Calculated properties

compound & space group & theory & E − EZB [meV/atom] \\
\hline
ordered Si0.5Ge0.5 & #51 & LDA & -7.76 \\